Computed values

crystal	symmetry	system	functional	remark	result	measured
Bi3Sb3SeS2Te6	-	sheet	DFT (PBE)	doubtful: it includes the strain energy of another functional's geometry	mixing enthalpy ΔH_mix with respect to BiSbSeTe2 and BiSbSTe2 in the same 2D structure -0.117 meV/atom	-
TiS	P-6m2	-	SevenNet-l3i5 (machine-learned potential)	-	formation enthalpy -1.5 eV atom⁻¹	TiS (P63/mmc): formation enthalpy = -65 kcal/mol (298 K)